First-principles data

formula, space group, method, result
MgRh₂PdB, P4/mmm, SCAN, electronic DOS in a window of about ±0.2 eV centered on the Fermi energy 0.804 states/eV per atom
TaHfMo2P4, Amm2, r2SCAN+SOC, volume per atom 15.6 Å^3/atom